Computed values

r2SCAN meta-GGA gives a dilute Ni impurity in Ti16NiSi31 (space group C2) (remark: with the Ni on Ti) a dopant heat of solution ΔH_sol of 0.53 eV, a dopant solution enthalpy ΔH_sol at the solid solubility limit of 1.63 eV, a change in supercell volume induced by a single dopant atom of -5.4 Å^3 and a solute-vacancy binding energy of 0.71 eV.